Computed values

PBEsol predicts that CsZnBi (#129) has a bulk modulus B of 16 GPa.